Computed values

r²SCAN+rVV10 run on unsupported (101) nanosheet comprising 8 cationic layers of orthorhombic Pca21-ZrO2, polar axis along c, 5 H2O adsorbed on each surface per 37 Å² cell (remark: not checked against measurements; includes the effect of the field from its faces' net charge; it may have no barrier to the lower form; only metastable) finished: excess stress per face along the cell's 5.06 Å edge (positive if tensile) = -1.92 N/m, excess stress per face perpendicular to the cell's 5.06 Å edge (positive if tensile) = -0.82 N/m, magnitude of the shear excess stress per face along the cell's 5.06 Å edge = 0.37 N/m